First-principles data

PBEsol gives V2WNb2C5 in R-3m (+2% biaxial strain in the (0001) plane, other dimensions held) a calculated band gap of 0.0 eV.